{"formula": "Al substituting for Hf at the 180° domain wall on (010) in ferroelectric orthorhombic (Pca2_1) HfO2", "case": "with the tetragonal pattern reversed and the polar layers in register, which is locally Pbca, at +1% biaxial strain across the polar axis, charge -1, defect at (0, 0, 0) of the non-polar parent's cell, one defect per 53 Å² of wall", "xc": "r2SCAN on r2SCAN+rVV10 geometries", "remark": "not checked against measurements; uncorrected for its images' field, which can attract the wall", "domain-wall binding energy of the defect (positive = bound) [eV]": 0.001, "absolute difference in defect energy between the two domains [eV]": 0.000}
{"formula": "process e⁻ + BH(NH2)2 → BH(NH2) + NH2⁻ (dissociative attachment, gas phase)", "xc": "B2GP-PLYP-D3(BJ)//ωB97X-D3(BJ)", "remark": "not checked against measurements", "thermodynamic threshold energy at 0 K [eV]": 4.81}
{"formula": "gas-phase dissociative ionization e⁻ + nPrSH → nPr⁺ (rearranged) + SH + 2 e⁻", "case": "parent molecule: 1-propanethiol", "xc": "B2GP-PLYP-D3(BJ)//ωB97X-D3(BJ)", "remark": "not checked against measurements", "thermodynamic threshold energy at 0 K [eV]": 10.23}
{"formula": "near-interfacial Ag_i defect in an a-HfO2/a-In3GaZn2O8 stack", "case": "0.5 Å into the amorphous In3GaZn2O8 from interface 2, bonded to 4 O at charge +3, bonded to 3 O + 1 Zn at charge +1", "xc": "r2SCAN meta-GGA", "remark": "one site in one model; shallow levels aren't counted; includes a wider rearrangement of the stack", "q(EF = E_VBM), a-In3GaZn2O8 [e]": 3, "most stable charge state when EF lies at the CBM of a-In3GaZn2O8 [e]": 1}
{"formula": "the gas-phase dissociation InMe(CF3) → InMe + CF3", "xc": "ωB97M-V//ωB97X-D3(BJ)", "remark": "not checked against measurements", "bond dissociation energy at 0 K [eV]": 1.26}
{"formula": "anti-ThCr2Si2-type La2BiO2", "case": "r2SCAN-optimized geometry", "xc": "r2SCAN + spin-orbit coupling + Boltzmann transport with a constant relaxation time", "remark": "the same calculation in r2SCAN missed its lab check on Hall coefficients for a constant mean free path; so anisotropic that a polycrystal's value can lie far from the mean; numerically unsure, as it hardly conducts in one direction", "ordinary RH at 295 K (H ∥ a, low-field limit, negative if electron-like) [×10⁻¹⁰ m³/C]": 13.9, "low-field ordinary Hall coefficient RH at 295 K for B ∥ c [×10⁻¹⁰ m³/C]": -2.49, "direction-averaged initial slope dρ_H/dB of the ordinary Hall resistivity at 295 K (negative if electron-like) [×10⁻¹⁰ m³/C]": 8.46}
{"formula": "MoO2Br2···C6H5OH reactant complex on the gas-phase pathway to MoO2(OC6H5)Br + HBr", "case": "singlet; second reactant: a molecular model of a phenolic hydroxyl; surface modeled: an oxidised carbon mask, or a resist", "xc": "PBE0-D3(BJ)//ωB97X-D3(BJ)", "remark": "not checked against measurements", "relative enthalpy at 298 K (vs. separated reactants) [kJ mol⁻¹]": -27.1}
{"formula": "the reaction CF3C(O)2CHC(O)CF2O* → CF2C(O)CHC(CF3)(O)O* + O* on Cu(111)", "xc": "r2SCAN+rVV10//rev-vdW-DF2", "remark": "not checked against measurements", "reaction energy E_rxn, non-interacting separate adsorbates [eV]": 1.13}
{"formula": "F on O's site in amorphous In-Ga-Zn oxide (In:Ga:Zn = 5:1:3)", "case": "at an O site originally bonded to Zn at 2.10 Å, In at 2.10 Å, In at 2.12 Å, In at 2.33 Å, Fermi level at the conduction band minimum, against ½F2 and ½O2", "xc": "r2SCAN meta-GGA", "remark": "a learned potential made the glass; not checked against measurements; one site in one model; in a larger cell the conduction band may take its electrons; the ion has left its site, so it's more like an interstitial near a neutral vacancy", "ΔEf (charge -1) [eV]": 0.72}
{"formula": "diamond-cubic Ge", "case": "point defect Mg_i, +2 charge state, 1 × 10²⁰ defects per cm³, excluding phonon scattering by free carriers", "xc": "HSE06 (partly with r2SCAN force constants) + T-matrix and Boltzmann transport", "remark": "the same calculation in r2SCAN missed its lab check on dopants that give free carriers", "phonon thermal conductivity at 300 K including only the defect's force-constant perturbation and not its mass [W m-1 K-1]": 54.0}
{"formula": "bare monoclinic WO3(001)", "case": "ordered monolayer of the phosphonic acid C4H11O3P (R-PO(OH)2 → RPO3H* + H*, R = butyl, H* on a surface anion), 1.84 molecules per nm², 1 per cell", "xc": "rev-vdW-DF2", "remark": "this kind of calculation missed its lab check; protons moved, so the layer isn't quite the equation's product", "height of the monolayer's topmost atom above that of the uncoated surface, excluding hydrogen atoms [Å]": 2.1}
{"formula": "amorphous In-Ga-Zn-O (In:Ga:Zn = 2:2:1)", "case": "O atom (bonded to 2 In and 1 Ga at 1.91 to 2.11 Å), quenched structure 6, no defects", "xc": "r2SCAN with semicore states", "remark": "such values missed their lab check; a learned potential made the glass", "¹⁷O C_Q [MHz]": 5.18}
{"formula": "gas-phase reaction GaH2(iPr) → GaH3 + propene", "xc": "r2SCAN-D4//PBE0-D3(BJ)", "remark": "the same calculation in ωB97M-V missed its lab check", "ΔH^‡(298 K), single step [kJ mol⁻¹]": 112.4}
{"formula": "CsCl-type NiAl Σ19 (116)[1-10] symmetric tilt grain boundary", "xc": "GGA-PBEsol", "remark": "not checked against measurements", "W_sep [J/m2]": 3.97}
{"formula": "Si(100)-(2×1), with one H on each dimer atom", "case": "etch step (*Ge)(*Si)(*SiH)SiF + HF(g) → (*Ge)(*Si)SiF2 + *SiH2 (HF breaking the Si-Si dimer bond; Ge in place of one of the site's Si neighbours), 1.18 nm² cell", "xc": "ωB97M-V//r2SCAN+rVV10 with a CCSD(T) cluster correction", "remark": "not checked against measurements", "adsorption energy before reaction (negative if bound) [eV]": -0.35, "reaction energy with the separated reactants as the zero of energy [eV]": -1.57}
{"formula": "gas-phase dissociative electron attachment e⁻ + 1,3,5-C6H3F3 → C6H3F2 (SMILES Fc1c[c]cc(F)c1) + F⁻", "case": "parent molecule: 1,3,5-trifluorobenzene", "xc": "CCSD(T)//ωB97X-D3(BJ)", "remark": "not checked against measurements", "thermodynamic threshold energy at 0 K [eV]": 2.03}
{"formula": "CsGa7", "sg": "R-3m, rhombohedral", "case": "r2SCAN-optimized geometry", "xc": "LAK + Boltzmann transport with a constant mean free path", "remark": "the same calculation in r2SCAN missed its lab check; a component's sign depends on the scattering that is assumed; so anisotropic that a polycrystal's value can lie far from the mean", "ordinary RH at 295 K (H ∥ a, low-field limit, negative if electron-like) [×10⁻¹⁰ m³/C]": -87.4, "low-field ordinary Hall coefficient RH at 295 K for B ∥ c [×10⁻¹⁰ m³/C]": -17.9, "direction-averaged initial slope dρ_H/dB of the ordinary Hall resistivity at 295 K (negative if electron-like) [×10⁻¹⁰ m³/C]": -64.2}
{"formula": "Au", "sg": "Fm-3m, cubic", "case": "shear plane (110), shear direction [1-10], remaining stresses zero", "xc": "r2SCAN meta-GGA", "remark": "so low a stress is rough, and there may be a later peak", "τ_true at shear strain γ = 17.5% [GPa]": 0.76, "τ_true at shear strain γ = 21% [GPa]": 0.69, "τ_true at shear strain γ = 24.5% [GPa]": 0.54}
{"formula": "amorphous In-Ga-Zn-O (In:Ga:Zn = 1:3:6)", "case": "Zn atom (bonded to 5 O; 3.31 Å from the defect) at an O vacancy (charge 0; the missing O was bonded to 1 In, 1 Ga and 1 Zn; nearest metals Ga at 1.7 Å, In at 1.8 Å, Zn at 2.5 Å, Zn at 3.3 Å and Zn at 3.5 Å)", "xc": "r2SCAN meta-GGA", "remark": "not checked against measurements; a learned potential made the glass; with the core hole its sign may differ", "Zn 1s binding energy shift without final-state effects, relative to the Zn average in the defect-free film [eV]": -0.01, "initial-state ΔBE(Zn 1s) vs. the same atom without the defect [eV]": -0.11}
{"formula": "the reaction SiCl2F2* → SiCl2F* + F* on Si-terminated NbSi2(10-12)", "xc": "rev-vdW-DF2", "d(F–Si) at the transition state for the bond being cleaved [Å]": 1.73, "imaginary frequency of the transition state (magnitude, rigid slab) [cm^-1]": 79, "net Bader charge of the adsorbate at the transition state [e]": -0.38, "ZPVE correction to the forward barrier height [eV]": -0.04}
{"formula": "amorphous In-Ga-Zn-O (In:Ga:Zn = 1:1:2)", "case": "O atom (neighbours Ga at 1.86 Å (which has 4 O), Zn at 1.97 Å (4 O), In at 2.04 Å (5 O); 3.13 Å from the defect) at an O vacancy (charge 0; the missing O was bonded to 1 In and 2 Ga; nearest metals Ga at 1.5 Å, Ga at 1.6 Å, In at 2.3 Å, Zn at 3.1 Å and Ga at 3.4 Å)", "xc": "r2SCAN with half a core hole", "remark": "such values missed their lab check; a learned potential made the glass", "O K-edge NEXAFS onset shift referenced to the same atom without the defect [eV]": -0.80, "O K-edge XAS spectral centroid relative to that of the same atom in the absence of the defect [eV]": 0.02}
{"formula": "Pca2₁ ZrO2 with 18.8% Ce on the cation sites", "case": "all stresses relaxed to zero, one SQS model Zr26Ce6O64, homogeneous (not domain-wall) switching with polar and spacer layers swapped", "xc": "r2SCAN+rVV10", "mean anion–cation relative displacement [Å]": 0.491, "average dynamical charge per anion along the switching path [e]": -1.95}
{"formula": "amorphous Al2O3 surface bearing 7.2 OH groups per nm²", "case": "reaction O-H* + MoCl5 → O-MoCl4* + HCl at a full inhibitor layer of acetic acid (bound by AcOH + OH* → C2H3O2* + H2O; 5.4 per nm²), less one molecule per cell,, 1.11 nm² supercell", "xc": "r2SCAN+rVV10", "remark": "a surface atom is drawn up, over an unknown barrier; one patch of a glass that a learned potential made; the reference layer relaxed to a lower form; the slab has a lower form", "interatomic distance between the reacting hydrogen and chlorine atoms at the transition state [Å]": 1.48, "interatomic distance between the reacting molybdenum and oxygen atoms at the transition state [Å]": 1.84, "interatomic distance between the reacting oxygen and hydrogen atoms at the transition state [Å]": 1.30, "interatomic distance between the reacting molybdenum and chlorine atoms at the transition state [Å]": 2.79}
{"formula": "second transition state in the aqueous cleavage of the Al-O bond of Al(OH)2(H2O)-OSi(OH)3 (a cluster model of a silicate of Al) by HO2⁻ (keeping its O-O bond)", "case": "3 further explicit waters, etchant at 1 mol/L, a path on which the metal first binds the new group; at this point: 2 H transfers", "xc": "ωB97M-V/SMD//B3LYP-D4", "Wiberg bond index (WBI) for the Al-O bond to the departing group": 0.37, "IAO net charge q(Al) of the central atom [e]": 1.44, "partial charge on the leaving oxygen from intrinsic atomic orbital analysis [e]": -0.98}